We ran r²SCAN on monoclinic La<sub>6</sub>MgRu<sub>2</sub> (space group C2/m, no. 12) and found that its average QTAIM charge of La is 0.69 e, its average QTAIM charge of Mg is -0.90 e and its average QTAIM charge of Ru is -1.61 e. When Sc4SnSbN2 (space group P-6m2) is calculated with r²SCAN, the average QTAIM charge of Sc is 1.58 e, the average QTAIM charge of Sn is -1.14 e, the average QTAIM charge of Sb is -1.09 e and the average QTAIM charge of N is -2.05 e. When triclinic NbSeO<sub>5</sub> (space group P1, no. 1) is calculated with r2SCAN+rVV10, the average QTAIM charge of Nb is 2.86 e, the average QTAIM charge of Se is 2.63 e and the average QTAIM charge of O is -1.10 e. When SrNi4Al8 (space group I4/mmm) is calculated with r²SCAN, the average QTAIM charge of Sr is 1.17 e, the average QTAIM charge of Ni is -1.88 e and the average QTAIM charge of Al is 0.79 e. We ran r²SCAN on Ag6SiF12 (space group R-3) and found that its average QTAIM charge of Ag is 0.98 e, its average QTAIM charge of Si is 3.41 e and its average QTAIM charge of F is -0.77 e. We ran r²SCAN on trigonal Rb<sub>3</sub>Li<sub>2</sub>AuF<sub>9</sub> (space group P-3m1, no. 164) and found that its average QTAIM charge of Rb is 0.91 e, its average QTAIM charge of Li is 0.92 e, its average QTAIM charge of Au is 1.84 e and its average QTAIM charge of F is -0.71 e. We ran r2SCAN+rVV10 on rhombohedral K<sub>4</sub>InNp<sub>3</sub>Se<sub>8</sub> (space group R-3m, no. 166) and found that its average QTAIM charge of K is 0.80 e, its average QTAIM charge of In is 1.22 e, its average QTAIM charge of Np is 1.81 e and its average QTAIM charge of Se is -1.23 e. When LiCaBr3 (space group P21/m) is calculated with r2SCAN+rVV10, the average QTAIM charge of Li is 0.90 e, the average QTAIM charge of Ca is 1.57 e and the average QTAIM charge of Br is -0.82 e. When triclinic KCu<sub>2</sub>TcBr<sub>8</sub> (space group P-1, no. 2) is calculated with r2SCAN+U+rVV10, the average QTAIM charge of K is 0.87 e, the average QTAIM charge of Cu is 0.67 e, the average QTAIM charge of Tc is 1.41 e and the average QTAIM charge of Br is -0.45 e. We ran r2SCAN+U on kagome-staircase Ni<sub>3</sub>V<sub>2</sub>O<sub>8</sub> and found that its average QTAIM charge of Ni is 1.40 e, its average QTAIM charge of V is 2.28 e and its average QTAIM charge of O is -1.10 e. When C16H10I2O2 (space group C2/c) is calculated with r2SCAN+rVV10, the average QTAIM charge of C is 0.07 e, the average QTAIM charge of H is 0.07 e, the average QTAIM charge of O is -1.17 e and the average QTAIM charge of I is 0.21 e. We ran r²SCAN on tetragonal Cs<sub>2</sub>(UO<sub>2</sub>)<sub>2</sub>(SO<sub>4</sub>)<sub>3</sub> (space group P-42<sub>1</sub>m, no. 113) and found that its average QTAIM charge of Cs is 0.94 e, its average QTAIM charge of U is 3.14 e, its average QTAIM charge of S is 4.09 e and its average QTAIM charge of O is -1.28 e. When NbRhCu (space group I4mm) is calculated with r²SCAN, the average QTAIM charge of Nb is 1.29 e, the average QTAIM charge of Rh is -0.95 e and the average QTAIM charge of Cu is -0.35 e. We ran r²SCAN on hexagonal Rb<sub>3</sub>TaF<sub>8</sub> (space group P6<sub>3</sub>mc, no. 186) and found that its average QTAIM charge of Rb is 0.92 e, its average QTAIM charge of Ta is 3.28 e and its average QTAIM charge of F is -0.75 e. We ran r²SCAN on cubic Na<sub>10</sub>Be<sub>4</sub>Si<sub>4</sub>O<sub>17</sub> (space group P-43m, no. 215) and found that its average QTAIM charge of Na is 0.88 e, its average QTAIM charge of Be is 1.75 e, its average QTAIM charge of Si is 3.30 e and its average QTAIM charge of O is -1.71 e. We ran r²SCAN on HfAu5 (space group Cmmm) and found that its average QTAIM charge of Hf is 1.99 e and its average QTAIM charge of Au is -0.40 e. We ran r²SCAN on orthorhombic ScHf<sub>5</sub>Zr<sub>2</sub> (space group Fmm2, no. 42) and found that its average QTAIM charge of Sc is 1.23 e, its average QTAIM charge of Hf is -0.38 e and its average QTAIM charge of Zr is 0.34 e. We ran r²SCAN on tetragonal TiFe<sub>2</sub>Co<sub>5</sub> (space group I4/mmm, no. 139) and found that its average QTAIM charge of Ti is 1.40 e, its average QTAIM charge of Fe is 0.25 e and its average QTAIM charge of Co is -0.38 e. When monoclinic P<sub>2</sub>S<sub>3</sub> (space group P2<sub>1</sub>/c, no. 14) is calculated with r2SCAN+rVV10, the average QTAIM charge of P is 0.87 e and the average QTAIM charge of S is -0.58 e. When tetragonal Ca<sub>2</sub>CoNi<sub>3</sub>As<sub>4</sub> (space group P-4m2, no. 115) is calculated with r²SCAN, the average QTAIM charge of Ca is 1.41 e, the average QTAIM charge of Co is 0.12 e, the average QTAIM charge of Ni is -0.15 e and the average QTAIM charge of As is -0.62 e. We ran r²SCAN on hexagonal TaRu<sub>3</sub> (space group P-6m2, no. 187) and found that its average QTAIM charge of Ta is 0.64 e and its average QTAIM charge of Ru is -0.21 e.